r2SCAN+rVV10 gives a (0 0 1) slab of cotunnite-type lead bromide (#62) (Br termination above Pb) an empty surface states below conduction bottom of 0.26 eV and a tensile surface stress averaged over directions of 0.2 N/m.
r2SCAN meta-GGA predicts that a (1 0 0) slab of orthorhombic CaLu₂O₄ (#62) (Ca termination above O) has an empty surface states below conduction bottom of 0.90 eV and a tensile surface stress averaged over directions of -0.7 N/m.
r2SCAN+U predicts that a (1 1 0) slab of orthorhombic Li₂FeBr₄ (#65) (half a layer of Li termination above 2 Br) has an empty surface states below conduction bottom of 0.26 eV and a tensile surface stress averaged over directions of -0.1 N/m.
r2SCAN+rVV10 predicts that a (0 0 1) slab of orthorhombic Ba₅P₄ (#62) (2 Ba termination above 2 Ba and P) has an empty surface states below conduction bottom of 0.35 eV and a tensile surface stress averaged over directions of 0.3 N/m.
r2SCAN+U gives a (0 1 0) slab of monoclinic SnMoF₅ (#15) (Sn termination above 2 F, F, 2 F and 2 Mo) an empty surface states below conduction bottom of 0.12 eV and a tensile surface stress averaged over directions of 0.1 N/m.
r2SCAN meta-GGA predicts that a (1 1 0) slab of orthorhombic Sr₂Fe₃O₃Se₂ (#55) (half a layer of Fe termination above Se) has an empty surface states below conduction bottom of 0.12 eV and a tensile surface stress averaged over directions of 0.1 N/m.
r2SCAN meta-GGA predicts that a (0001) slab of rhombohedral Ba₃Y₄O₉ (#155) (Y termination above 3 O) has an empty surface states below conduction bottom of 2.34 eV and a tensile surface stress averaged over directions of -2.2 N/m.
r2SCAN+rVV10 gives a (0 0 1) slab of PbCl2-type barium bromide chloride (Cl termination above Ba) an empty surface states below conduction bottom of 0.12 eV and a tensile surface stress averaged over directions of -0.2 N/m.
r2SCAN meta-GGA gives the (10-10) surface of CaCd2P2 (P-3m1) (ending in half a plane of Ca over CdP) an empty surface states below conduction bottom of 0.16 eV and a tensile surface stress averaged over directions of -0.3 N/m.
r2SCAN+rVV10 predicts that a (1 1 0) slab of monoclinic Ba₃AsN (#12) (BaAs termination above 2 Ba) has an empty surface states below conduction bottom of 0.30 eV and a tensile surface stress averaged over directions of 0.0 N/m.
r2SCAN meta-GGA gives a (1 0 0) slab of tetragonal Ba₃In₂O₅F₂ (#139) (Ba₃In₂O₅F₂ termination above Ba₃In₂O₅F₂) an empty surface states below conduction bottom of 1.03 eV and a tensile surface stress averaged over directions of 1.2 N/m.
r2SCAN+rVV10 gives a (1 1 0) slab of tetragonal Ga₂SiTe (#122) (Ga termination above SiTe) an empty surface states below conduction bottom of 0.27 eV and a tensile surface stress averaged over directions of 0.6 N/m.
r2SCAN meta-GGA gives the (010) surface of BiNbO4 (Pnna) (ending in half a plane of Bi over O) an empty surface states below conduction bottom of 0.11 eV and a tensile surface stress averaged over directions of -0.4 N/m.
r2SCAN meta-GGA gives a (1 2 1) slab of orthorhombic antiperovskite Ca₃AsN (4 Ca termination above Ca) an empty surface states below conduction bottom of 0.56 eV and a tensile surface stress averaged over directions of 0.7 N/m.
r2SCAN meta-GGA gives a (0 0 1) slab of orthorhombic BaZn₂Si₂O₇ (#63) (half a layer of Zn termination above 2 O) an empty surface states below conduction bottom of 0.12 eV and a tensile surface stress averaged over directions of 0.8 N/m.
r2SCAN meta-GGA predicts that a (1 1 1) slab of cubic Ba₂CaTeO₆ (#225) (half a layer of Ca termination above Ba) has an empty surface states below conduction bottom of 1.47 eV and a tensile surface stress averaged over directions of 0.5 N/m.
r2SCAN+U gives the (0001) surface of NiAs2O6 (P-31m) (ending in half a plane of Ni over 3 O) an empty surface states below conduction bottom of 0.62 eV and a tensile surface stress averaged over directions of -2.3 N/m.
r2SCAN meta-GGA gives a (213̄4) slab of rhombohedral LuBi₃O₆ (#148) (O termination above O and Bi₂O) an empty surface states below conduction bottom of 0.14 eV and a tensile surface stress averaged over directions of 0.7 N/m.
r2SCAN+U predicts that a (2 2 1) slab of orthorhombic chromium(II) oxide (CrO) (#66) (half a layer of Cr termination above O) has an empty surface states below conduction bottom of 0.21 eV and a tensile surface stress averaged over directions of 0.5 N/m.
r2SCAN+U predicts that a (1 1 1) slab of monoclinic iron(II) oxide (FeO) (#12) (FeO termination above FeO) has an empty surface states below conduction bottom of 0.70 eV and a tensile surface stress averaged over directions of 2.2 N/m.
r2SCAN+U gives a (3 1 2̄) slab of monoclinic ZnNi₄O₅ (#12) (ZnNi₄O₅ termination above ZnNi₄O₅) an empty surface states below conduction bottom of 0.32 eV and a tensile surface stress averaged over directions of 3.7 N/m.
r2SCAN meta-GGA gives a (1 0 0) slab of tetragonal BaGe₂P₂ (#105) (half a layer of Ba termination above Ge) an empty surface states below conduction bottom of 0.30 eV and a tensile surface stress averaged over directions of -0.6 N/m.
r2SCAN meta-GGA predicts that a (011̄2) slab of rhombohedral Ca₄PtO₆ (#167) (half a layer of Ca termination above O, O, Ca and PtO) has an empty surface states below conduction bottom of 1.22 eV and a tensile surface stress averaged over directions of 1.6 N/m.
r2SCAN+rVV10 gives a (1 0 1̄) slab of triclinic TlBi₂Cl₇ (#2) (Cl termination above Cl and 3 Cl) an empty surface states below conduction bottom of 0.15 eV and a tensile surface stress averaged over directions of 0.2 N/m.